clean (11-20) surface of GaN, neutral Ca atom on Ga's site, 1.14 nm² surface cell by HSE06-D3(BJ)//r2SCAN+rVV10 (remark: r2SCAN+rVV10 missed its lab check; includes a rearrangement of the surface) -> segregation energy from the fifth atomic layer to the top atomic layer (negative if favourable) -2.69 eV